DFT results

| Compound | Symmetry | Case | Method | Result |
|---|---|---|---|---|
| Fe8Ga | I4/mmm | neutral Fe vacancy (8-fold site), 27-atom cell | DFT (PBEsol) | average DOS within approximately ±0.4 eV of the Fermi level 1.030 states/eV per atom; spin polarization P close to the Fermi level 1.65 %; total spin moment per cell 48.58 μ_B; largest local spin magnetic moment μ_spin 2.409 μ_B |
| cubic ScNi4Zn | F-43m, No. 216 | - | mBEEF | average DOS within approximately ±0.4 eV of the Fermi level 0.660 states/eV per atom |